First-principles data

Q: What does HSE06 give for Al on Ga's site with added F near the interface of amorphous SiO2 on amorphous InGaZnO4 (model 2) (6.4 Å into the amorphous InGaZnO4 from interface 1) (remark: one site in one model; a metastable level; includes a wider rearrangement of the stack; its depth differs with its charge; this method missed its lab check)?
A: The Fermi level above the amorphous InGaZnO4 VBM at which charge states +2 and +1 have equal formation energy is 1.37 eV.